Simulation summary

According to r²SCAN, Ta4Co5 [I4/mmm, tetragonal] has a maximum local moment m_max of 1.30 Bohr magnetons, a saturation magnetic polarisation J_s of 0.40 T, a spin polarization ratio at the Fermi energy (absolute value) of 25 % and a ferromagnetic stabilization energy relative to the lowest competing magnetic order of 8 meV per magnetic atom.